{"compound": "hexagonal La2CuNiSb2", "space_group": "P-6m2, hexagonal", "method": "GGA-PBEsol", "wavenumber of the lowest-lying optical phonon at the Brillouin zone centre (negative if imaginary) [cm^-1]": -35.31}
{"compound": "Al3InSe8", "space_group": "Cm", "method": "r2SCAN+D3(BJ)", "mean nearest-neighbour (NN) distance of indium for a coordination number of 5 [Å]": 2.678, "mean nearest-neighbour (NN) distance of aluminum for a coordination number of 5 [Å]": 2.546}
{"compound": "Au2CuSn", "space_group": "Pm", "method": "HSEsol", "calculated band gap Eg [eV]": 0.00}
{"compound": "SrFe2SiP", "space_group": "I4mm", "method": "r²SCAN", "remark": "without LO-TO splitting", "maximum zone-center phonon frequency (no LO-TO splitting) [cm^-1]": 430}
{"compound": "monoclinic HfRh", "space_group": "P21/m, monoclinic", "method": "PET-OMat-S (machine-learned potential)", "highest zone-center phonon frequency of the computed cell [cm^-1]": 187.3}
{"compound": "triclinic Ge3C5", "space_group": "P1, triclinic", "method": "MS-PBEl", "electronic DOS in a window of about ±0.2 eV centered on the Fermi energy [states/eV per atom]": 0.041}
{"compound": "Cu2Ge", "space_group": "Fm-3m", "method": "SCAN", "heat of formation [eV per atom]": 0.09}
{"compound": "tetragonal AgZnPO4", "space_group": "I-4, tetragonal", "system": "biaxially strained by +1.6% in the (001) plane", "method": "GGA-PBEsol", "remark": "without LO-TO splitting", "maximum zone-center phonon frequency (no LO-TO splitting) [cm^-1]": 987}
{"compound": "orthorhombic VWAl", "space_group": "Cmcm, orthorhombic", "method": "HSE", "calculated band gap Eg [eV]": 0.00}
{"compound": "orthorhombic La2Cu3Si", "space_group": "Pmm2, orthorhombic", "method": "GGA-PBEsol", "wavenumber of the lowest-lying optical phonon at the Brillouin zone centre (negative if imaginary) [cm^-1]": 73.98, "electron-phonon coupling parameter": 0.520, "electronic mean free path ℓ at 300 K [nm]": 4.246}
{"compound": "hexagonal Sc2ZrAl6", "space_group": "P6/mmm, hexagonal", "method": "DFT-LDA", "remark": "doubtful: it includes the strain energy of another functional's geometry", "heat of formation [eV per atom]": -0.50}
{"compound": "tetragonal MgPd2Ag", "space_group": "P4/mmm, tetragonal", "method": "SevenNet-0 (machine-learned potential)", "remark": "doubtful: it relaxed to a cell whose proportions differ from the given one's by over 8%", "elastic tensor component C11 [GPa]": 96.15, "elastic tensor component C12 [GPa]": 98.68, "elastic tensor component C13 [GPa]": 95.92, "elastic tensor component C33 [GPa]": 110.8, "elastic tensor component C44 [GPa]": 38.30}
{"compound": "rhombohedral CoNi2Cu3Sn6", "space_group": "R-3, rhombohedral", "method": "HSE", "heat of formation [eV per atom]": -0.06}
{"compound": "trigonal CsRb3K2As2", "space_group": "P3m1, trigonal", "system": "-1% strain applied along the [0001] axis", "method": "MS-PBEl", "calculated band gap Eg [eV]": 0.43}
{"compound": "monoclinic Lu3ScC2Cl4", "space_group": "Pm, monoclinic", "method": "MS-PBEl", "remark": "doubtful: it includes the strain energy of another functional's geometry", "mixing energy relative to Lu2CCl2 and Sc2CCl2 in the R-3m structure [meV/atom]": 2.738}
{"compound": "1T-SiTe2", "space_group": "P-3m1", "system": "+2.4% biaxial strain in the (0001) plane, other dimensions held", "method": "M06-SX", "calculated band gap Eg [eV]": 0.00}